Within optB86b-vdW, CsMo₃S₃ (space group P6₃/m) is found to have a cell volume per atom of 23.4 Å³/atom.
Within r2SCAN+rVV10, CaZnBi₂ (space group I4/mmm) is found to have a cell volume per atom of 27.1 Å³/atom.
Within DFT (r2SCAN), Hf₂InB₂ (space group P-6m2) is found to have a formation energy of -0.78 eV atom⁻¹.
Within r2SCAN+rVV10 with independent particles and HSE06's gap, where absorption reaches 1 per μm, Zn₉Ga₄Te₁₁ (space group Pmm2) (remark: 0.35 eV above the gap) is found to have a photon energy at which the absorption coefficient reaches 1 μm⁻¹ of 1.26 eV.